First-principles data

## orthorhombic Bi₂SiO₅(110) with a double perovskite Ca₃WO₆(010) overlayer
r²SCAN+rVV10 results
work of separation W_sep: 1.33 J m-2
minimum atom–atom distance between film and substrate: 2.16 angstrom
interfacial dipole energy: 0.66 eV

## Sm contact on AlGaSb₂(001)
r²SCAN with HSE06 band edges results
remark: this method failed a lab check: a barrier's change between two contacts on one III–V crystal; this method failed a lab check: a barrier's change between two nitrides or other such compounds on Si or Ge; 4f levels left out
electron barrier height: 0.13 eV
hole barrier height: 0.72 eV